As measured, Cd4SiSe6 (Cc) has a density of 5.543 g/cm³ (monoclinic, calculated from X-ray cell).
Task: estimate the r2SCAN+rVV10 result for Cd$_4$SiSe$_6$ (No. 9).
Answer: calculated density 5.52 g cm⁻³, ΔE vs. competing phases -15 meV per atom and atomisation energy per atom 3.08 eV per atom

Task: estimate the r2SCAN result for TaW (No. 65).
Answer: calculated density 18.05 g cm⁻³, ΔE vs. competing phases 46 meV per atom, atomisation energy per atom 8.02 eV per atom and N(E$_F$) 0.76 per eV per atom

Q: What does r2SCAN give for CdZnS2 (P-4m2)?
A: The calculated density is 4.51 g cm⁻³, the ΔE vs. competing phases is 19 meV per atom and the atomisation energy per atom is 2.98 eV per atom.

Q: What does r2SCAN give for La$_2$Ni$_4$ZnSb$_3$ (No. 115)?
A: The calculated density is 8.10 g cm⁻³, the ΔE vs. competing phases is 19 meV per atom, the atomisation energy per atom is 4.25 eV per atom and the N(E$_F$) is 0.51 per eV per atom.

Task: estimate the r2SCAN result for Ba3ZrTi2O9 (P-3m1).
Answer: calculated density 6.14 g cm⁻³, ΔE vs. competing phases 6 meV per atom and atomisation energy per atom 6.58 eV per atom

Experimentally, HfAl3 (I4/mmm) has a density of 6.31 g/cm³ (X-ray).
Q: What does PBEsol give for D023 hafnium trialuminide (No. 139)?
A: The calculated density is 6.43 g cm⁻³, the ΔE vs. competing phases is -69 meV per atom and the N(E$_F$) is 0.29 per eV per atom.

Task: estimate the r2SCAN result for Zr$_2$CuSb$_3$ (No. 115).
Answer: calculated density 7.62 g cm⁻³, ΔE vs. competing phases 65 meV per atom, atomisation energy per atom 4.33 eV per atom and N(E$_F$) 0.44 per eV per atom

Task: estimate the r2SCAN+D4 result for HfGe$_{16}$Si$_{15}$S$_{48}$ (No. 1).
Answer: calculated density 2.89 g cm⁻³ and ΔE vs. competing phases 41 meV per atom

Task: estimate the r2SCAN result for HfNi5 (F-43m).
Answer: calculated density 10.85 g cm⁻³, ΔE vs. competing phases 19 meV per atom, atomisation energy per atom 5.25 eV per atom and N(E$_F$) 0.70 per eV per atom

Q: What does r2SCAN+rVV10 give for Pd$_2$AuBi (No. 51)?
A: The calculated density is 14.25 g cm⁻³, the atomisation energy per atom is 3.98 eV per atom and the N(E$_F$) is 0.31 per eV per atom.

Measurements on Te2SO7 (Pmn21) find a density of 4.61 g/cm³ (calculated from X-ray cell).
Q: What does r2SCAN+rVV10 give for Te2SO7 (Pmn21)?
A: The calculated density is 4.66 g cm⁻³, the ΔE vs. competing phases is -46 meV per atom and the atomisation energy per atom is 4.04 eV per atom.

Q: What does r2SCAN+rVV10 give for K$_6$MnTe$_4$ (No. 186)?
A: The calculated density is 3.11 g cm⁻³, the ΔE vs. competing phases is -14 meV per atom and the atomisation energy per atom is 2.89 eV per atom.

Q: What does r2SCAN give for MnPt$_2$Al$_4$ (No. 123)?
A: The calculated density is 8.49 g cm⁻³, the ΔE vs. competing phases is 10 meV per atom, the atomisation energy per atom is 5.01 eV per atom and the N(E$_F$) is 0.25 per eV per atom.

As measured, ZnIn2Te4 (I-4) has a density of 5.83 g/cm³ (defect chalcopyrite).
Task: estimate the r2SCAN+rVV10 result for defect chalcopyrite zinc indium telluride.
Answer: calculated density 5.69 g cm⁻³, ΔE vs. competing phases -17 meV per atom and atomisation energy per atom 2.88 eV per atom

Q: What does r2SCAN+rVV10 give for SrIn2As2 (P63/mmc)?
A: The calculated density is 5.52 g cm⁻³, the ΔE vs. competing phases is -61 meV per atom and the atomisation energy per atom is 3.47 eV per atom.

Q: What does r2SCAN+U give for CaMn$_{23}$F$_{48}$ (No. 1)?
A: The calculated density is 3.93 g cm⁻³ and the ΔE vs. competing phases is 4 meV per atom.

Task: estimate the r2SCAN result for Zr$_2$Nb$_2$Pt (No. 139).
Answer: calculated density 9.84 g cm⁻³, ΔE vs. competing phases 12 meV per atom, atomisation energy per atom 6.47 eV per atom and N(E$_F$) 0.89 per eV per atom

Q: What does r2SCAN+U give for Y$_3$VO$_6$ (No. 148)?
A: The calculated density is 5.05 g cm⁻³ and the ΔE vs. competing phases is 22 meV per atom.

Q: What does r2SCAN give for Ni$_4$Pt (No. 74)?
A: The calculated density is 12.23 g cm⁻³, the ΔE vs. competing phases is 73 meV per atom, the atomisation energy per atom is 4.86 eV per atom and the N(E$_F$) is 1.13 per eV per atom.

Q: What does r2SCAN give for YRh$_4$Ge$_2$ (No. 62)?
A: The calculated density is 9.86 g cm⁻³, the ΔE vs. competing phases is -10 meV per atom, the atomisation energy per atom is 5.60 eV per atom and the N(E$_F$) is 0.37 per eV per atom.

Task: estimate the r2SCAN+rVV10 result for antiperovskite Ca3SnO (Pm-3m).
Answer: calculated density 3.83 g cm⁻³, ΔE vs. competing phases -68 meV per atom and atomisation energy per atom 4.44 eV per atom

Q: What does r2SCAN give for Bi3InS6 (P21/m)?
A: The calculated density is 5.79 g cm⁻³, the ΔE vs. competing phases is 41 meV per atom and the atomisation energy per atom is 3.15 eV per atom.

Task: estimate the r2SCAN result for ScTi2N3 (Immm).
Answer: calculated density 5.05 g cm⁻³, ΔE vs. competing phases 18 meV per atom, atomisation energy per atom 6.63 eV per atom and N(E$_F$) 0.34 per eV per atom

Q: What does r2SCAN give for YPdTl (No. 189)?
A: The calculated density is 9.99 g cm⁻³, the ΔE vs. competing phases is -31 meV per atom, the atomisation energy per atom is 4.16 eV per atom and the N(E$_F$) is 0.75 per eV per atom.